DFT results

the reaction CH4* → CH3* + H* on Si-terminated NiSi2(111) precovered with 5.2 CH3 per nm², 1.15 nm² cell by rev-vdW-DF2 (remark: not checked against measurements) → reaction energy with each species adsorbed separately -0.07 eV
hydroxylated wurtzite ZnO(0001), with 5.6 bridging OH per nm², reaction O-H* + InCp → O-In* + CpH (first ligand exchange), 1.08 nm² cell by RPBE//r2SCAN+rVV10 (remark: not checked against measurements; the polar slab has an unscreened field) → reaction energy after desorption of the gaseous product, relative to the separated reactants 0.01 eV, pre-desorption reaction energy, from separated reactants to adsorbed products 0.40 eV, desorption energy of the gaseous product -0.39 eV
reaction Al(dmap)I* → Al(dmap)* + I* on Al/Cu-terminated η2-CuAl(001) (axes b < c < a), dmap: 1-dimethylamino-2-propoxide by rev-vdW-DF2 (remark: this method puts whole depositions too far uphill) → reaction energy with each species adsorbed separately 0.03 eV
surface dissociation step CH₃C(CH₂)NCCHN* + * → CH₃C(CH)NCCHN* + H* on Co/Si-terminated CoSi₂(110) by RPBE//rev-vdW-DF2 (remark: not checked against measurements) → reaction energy with each species adsorbed separately -0.04 eV
reaction IrCl(CO)* → IrCl* + CO* on Si-terminated IrSi(011) (axes b < a < c) precovered with 2.5 Cl per nm², supercell area of 1.57 nm² by rev-vdW-DF2 (remark: this method puts whole depositions too far uphill; an adsorbed state may be short-lived) → reaction energy with each species adsorbed separately 0.50 eV
SiFCH₃* → SiCH₃* + F* on the Si-terminated Mo₅Si₃(110) surface by RPBE//rev-vdW-DF2 (remark: not checked against measurements) → reaction energy with each species adsorbed separately 0.27 eV
dissociation step *CCCHCO → *CHCC + *CO on the (100) facet of Ir by r2SCAN+rVV10//rev-vdW-DF2 (remark: not checked against measurements) → reaction energy with each species adsorbed separately -0.45 eV
the reaction CH3OH* → CH3O* + H* on Mo(321) precovered with 1.2 C6H6 per nm², 1.67 nm² cell by rev-vdW-DF2 (remark: not checked against measurements) → reaction energy with each species adsorbed separately -1.81 eV
reaction Al(CH3CH(CH2)CH3)(EtCp)* → Al(CH3CH(CH2)CH3)* + (EtCp)* on Al-terminated NiAl(100) by r2SCAN+rVV10//rev-vdW-DF2 (remark: this method puts whole depositions too far uphill; an adsorbate's ring lies on the surface, and has nearly left its metal) → reaction energy with each species adsorbed separately -1.28 eV
silicon-rich hydrogenated amorphous silicon nitride (SiN:H) with 13% H (modelled as Si52N56H16), reaction Si-H + H2 → Si-H + H2 of one molecule with one Si-H bond, at one 1.46 Å bond picked as typical, with the attacked Si bonded to 1 H, 2 N and 1 Si, and the leaving H to 1 Si by r2SCAN+rVV10 (remark: this method missed its lab check on reaction energies; the glass is a bond-switching model; an exchange, so it measures only a rearrangement of the glass) → overall reaction energy from the separated molecule and glass to the reacted glass and gaseous by-product (negative if exothermic) 0.00 eV
α-cristobalite SiO2(101) with 4.9 single silanols per nm², reaction O-SiH2I* + OH → O-SiH2(OH)* + I (ligand's substitution by a radical; following O-H* + SiH2I2 → O-SiH2I* + HI; the grafted Si is bonded to one O of the surface), 1.63 nm² cell by HSE06-D3(BJ)//r2SCAN+rVV10 with a ωB97M-V cluster correction (remark: not checked against measurements; the products apart lie too high, without the free I atom's spin-orbit coupling) → reaction energy after desorption of the gaseous product, relative to the separated reactants -2.21 eV, desorption energy of the gaseous product 0.24 eV
reaction N2* → 2 N* on Mo/Si-terminated tetragonal MoSi2(110) by rev-vdW-DF2 (remark: not checked against measurements) → reaction energy with each species adsorbed separately -1.72 eV
the reaction HCl* → Cl* + H* on Ru/Si-terminated CsCl-type RuSi(110) precovered with 8.2 Cl per nm², 0.97 nm² cell by RPBE//rev-vdW-DF2 (remark: not checked against measurements; the surface itself rearranges; the layer rearranges into a higher form than its reference, and a lower one may exist; the layer rearranges into a lower form than its reference; the layer has a lower arrangement that the search missed; the search may have missed a lower arrangement of the layer) → reaction energy with each species adsorbed separately 0.97 eV
(110) surface of CuCl, ligand transfer Cl* + Al(CH3)3 → CH3* + AlCl(CH3)2, which hands CH3 to a top Cu atom (originally bonded to 3 Cl), 1.60 nm² supercell by RPBE//r2SCAN+rVV10 (remark: not checked against measurements; the product has a lower form; the whole slab distorted, so it may not be the real surface) → reaction energy from the most strongly bound state found to the separated products -0.02 eV
fluorine transfer from adsorbed SiFN(CH₃)₂ to the Si-terminated HfSi(210) surface (b < c < a setting) to form adsorbed SiN(CH₃)₂ by r2SCAN+rVV10//rev-vdW-DF2 (remark: not checked against measurements) → reaction energy with each species adsorbed separately -0.03 eV
the reaction Ru(C2H5)Cp(CO)2* + O* → Ru(C2H5)(CO)2* + cyclo[CH(O)CHCHCHCH]* on Ru(10-11) by RPBE//rev-vdW-DF2 (remark: this method puts whole depositions too far uphill) → reaction energy with each species adsorbed separately -0.25 eV
reaction Ni(tmeda)* → Ni* + tmeda* on Ni/Si-terminated NiSi(010) (axes b < a < c), tmeda: tetramethylethylenediamine by rev-vdW-DF2 (remark: this method puts whole depositions too far uphill) → reaction energy with each species adsorbed separately 0.32 eV
the reaction Ir(cyclo[CCHCHCHCH])* → Ir* + cyclo[CCHCHCHCH]* on Al/Ir-terminated IrAl(110) precovered with 4.9 AlCl per nm², 1.02 nm² cell by RPBE//rev-vdW-DF2 (remark: this method puts whole depositions too far uphill; the layer rearranges into a higher form than its reference, and a lower one may exist; an adsorbed state may be short-lived) → reaction energy with each species adsorbed separately 0.87 eV
(111) surface of germanium with one H atop every top-layer Ge atom, etch step (*Ge)GeCl3 + Cl(g) → *Ge• + GeCl4(g) (Cl• breaking the last Ge-Ge back bond), 1.25 nm² supercell by RPBE//r2SCAN+rVV10 (remark: not checked against measurements; without the halogen atom's spin-orbit coupling) → best-site net reaction energy including product desorption, relative to the separated reactants -1.60 eV
the reaction CH3CHCH* → CH3CCH* + H* on Al-terminated Ni2Al3(10-11) by r2SCAN+rVV10//rev-vdW-DF2 (remark: not checked against measurements) → reaction energy with each species adsorbed separately -0.33 eV
reaction Zr(MeCp)(CH3)* → Zr(MeCp)* + CH3* on Al-terminated D023-ZrAl3(110) by r2SCAN+rVV10//rev-vdW-DF2 (remark: this method puts whole depositions too far uphill) → reaction energy with each species adsorbed separately 0.00 eV
the reaction Rh(C2H4)(acac)* → Rh(C2H4)* + acac* on Rh(100), acac: acetylacetonate by rev-vdW-DF2 (remark: this method puts whole depositions too far uphill) → reaction energy with each species adsorbed separately 0.17 eV
bare TiN(111), ending in Ti, etch step SF6(g) → 6 F (each on 3 Ti) + S (on 3 Ti) (SF6 breaking its S-F bond), 0.93 nm² cell by rev-vdW-DF2//r2SCAN+rVV10 (remark: not checked against measurements; r2SCAN+rVV10's magnetism here may be an artefact) → ΔE_rxn (separated reactants → product) -24.07 eV
surface dissociation step CH₂C(CH)CH₂* + * → CH₂C(C)CH₂* + H* on Al/Ru-terminated RuAl(110) by optB88-vdW//rev-vdW-DF2 (remark: not checked against measurements) → reaction energy with each species adsorbed separately 0.02 eV